Computed values

[MS-B86bl] RhAgF6 (R-3), Au substituting for Ag, 1 in 4 (remark: doubtful: the run may have ended in a false, metastable or unconverged electronic or spin state): density of states within about 0.4 eV of the Fermi energy = 0.643 states/eV per atom, spin polarization ratio near the Fermi energy = -21.23 %, cell spin magnetic moment = 3.314 Bohr magnetons, maximum local spin moment = 0.586 Bohr magnetons
[DFT-r2SCAN] Ba2YHfO6 (Fm-3m), neutral O vacancy, 40-atom cell: density of states within about 0.4 eV of the Fermi energy = 0.618 states/eV per atom
[DFT-r2SCAN] Pt4Ag5 (I4/mmm), Cu substituting for Pt, 1 in 12: density of states within about 0.4 eV of the Fermi energy = 0.522 states/eV per atom
[r2SCAN+rVV10] Ba3FeSn2O9 (P-3m1), yttrium replacing barium (site 2 of 2), site fraction 1/9: density of states within about 0.4 eV of the Fermi energy = 0.056 states/eV per atom, spin polarization ratio near the Fermi energy = 96.21 %, cell spin magnetic moment = 13 Bohr magnetons, maximum local spin moment = 3.897 Bohr magnetons
[DFT-HSE06] NbMo5Pt2 (P-4m2), neutral platinum vacancy, cell size N_atoms = 32: density of states within about 0.4 eV of the Fermi energy = 0.797 states/eV per atom
[DFT-HSE06] Rh3Pt (I4/mmm), neutral rhodium vacancy (site 2 of 2), cell size N_atoms = 32: density of states within about 0.4 eV of the Fermi energy = 1.021 states/eV per atom
[DFT-PBEsol] CoCuIn2 (P4/mmm), neutral indium antisite on the copper site, cell size N_atoms = 32: density of states within about 0.4 eV of the Fermi energy = 0.470 states/eV per atom, cell spin magnetic moment = 0.000 Bohr magnetons, maximum local spin moment = 0.713 Bohr magnetons
[r2SCAN+SOC] ScNiZn4 (Pmma), tungsten replacing scandium, site fraction 1/4: density of states within about 0.4 eV of the Fermi energy = 0.415 states/eV per atom
[DFT-PBEsol] Hf3NiSi3 (C2/m), Co substituting for Ni, 1 in 6: density of states within about 0.4 eV of the Fermi energy = 0.461 states/eV per atom
[r2SCAN+D3(BJ)-ATM+SOC] HfTa4VC4 (R-3m), neutral Ta vacancy (site 1 of 2), 40-atom cell: density of states within about 0.4 eV of the Fermi energy = 0.348 states/eV per atom
[MS-B86bl] rock-salt InAs (Fm-3m), Si substituting for In, 12.5% Si (remark: doubtful: the k-mesh, or the interpolation on it, may be too coarse): density of states within about 0.4 eV of the Fermi energy = 0.443 states/eV per atom
[TM] Y7Sc7Te2Se12 (R3), dopants far apart: density of states within about 0.4 eV of the Fermi energy = 0.578 states/eV per atom
[optPBE-vdW] YIn2SnSe4 (P2/m), neutral selenium antisite on the tin site, cell size N_atoms = 32 (remark: doubtful: the cell's symmetry or starting geometry may have kept it from a lower structure): density of states within about 0.4 eV of the Fermi energy = 0.260 states/eV per atom
[mBEEF] ZrTa3Al2C2 (P3m1): density of states within about 0.4 eV of the Fermi energy = 0.311 states/eV per atom
[HSEsol] Ni7GaAs2 (I4/mmm), P substituting for As, 1 in 10: density of states within about 0.4 eV of the Fermi energy = 0.268 states/eV per atom
[vdW-DF3-opt2] SnGe13 (Imm2), neutral native germanium interstitial, cell size N_atoms = 28: density of states within about 0.4 eV of the Fermi energy = 0.268 states/eV per atom
[DFT-HSE06] La4CuO7 (C2/m), Ba substituting for La (8-fold site), 1 in 12 (remark: doubtful: the cell isn't fully relaxed): density of states within about 0.4 eV of the Fermi energy = 0.035 states/eV per atom
[r2SCAN+SOC] ordered LaIn0.5Ga0.5 (P4/mmm), tin replacing gallium, site fraction 1/8: density of states within about 0.4 eV of the Fermi energy = 0.594 states/eV per atom
[BEEF-vdW] ordered SrGa0.5Al3.5 (P-4m2), neutral aluminum vacancy (site 4 of 5), cell size N_atoms = 40: density of states within about 0.4 eV of the Fermi energy = 0.303 states/eV per atom
[DFT-r2SCAN] Hf2Nb4CN5 (P3m1), neutral niobium vacancy (site 4 of 4), cell size N_atoms = 48: density of states within about 0.4 eV of the Fermi energy = 0.283 states/eV per atom
[SOGGA] RhCu7 (Fm-3m): density of states within about 0.4 eV of the Fermi energy = 0.496 states/eV per atom
[WC] Sc2ZnN (Cmcm): density of states within about 0.4 eV of the Fermi energy = 0.515 states/eV per atom
[DFT-r2SCAN] La2NiAl4Ge2 (I4/mmm): density of states within about 0.4 eV of the Fermi energy = 0.433 states/eV per atom
[MVS] L12 TiIr3 (Pm-3m), Ta substituting for Ti, 1 in 8: density of states within about 0.4 eV of the Fermi energy = 0.529 states/eV per atom